DFT results

- MnTi4O10 (I41/a): r2SCAN meta-GGA enthalpy of formation -3.04 eV per atom
- RbSn2As2 (R-3m): r²SCAN+rVV10 enthalpy of formation -0.36 eV per atom
- ZnCr4TeS7 (R3m): r2SCAN meta-GGA enthalpy of formation -0.86 eV per atom
- TiNbMo (I4mm): r2SCAN meta-GGA enthalpy of formation -0.06 eV per atom
- LaNiGe (I41md): r2SCAN meta-GGA enthalpy of formation -0.77 eV per atom
- Al3S4Cl (C2): r2SCAN meta-GGA enthalpy of formation -1.24 eV per atom
- Cs10Si4Te3 (R3m): r2SCAN meta-GGA enthalpy of formation -0.71 eV per atom
- K2MgHfS4 (I-42m): r²SCAN+rVV10 enthalpy of formation -1.64 eV per atom
- Na4Ga3Ge3O12(BH4) (P-43n): r2SCAN meta-GGA enthalpy of formation -1.65 eV per atom
- Cd2Al2O5 (Ima2): r2SCAN meta-GGA enthalpy of formation -2.33 eV per atom
- Li3Sc5Co4 (P4/mmm): r2SCAN meta-GGA enthalpy of formation -0.20 eV per atom
- Y7Rh2Te2 (Imm2): r2SCAN meta-GGA enthalpy of formation -0.96 eV per atom